## Hf7SiO16 (space group P1)
r2SCAN meta-GGA results
depth of the in-gap state of the self-trapped hole: 2.31 eV
E_ST (hole): 0.951 eV

## Ag2Ta4O11 (space group R-3c)
r2SCAN meta-GGA results
depth of the in-gap state of the self-trapped hole: 1.73 eV
E_ST (hole): 0.73 eV
energy level above the VBM of a hole self-trapped on O: 0.00 eV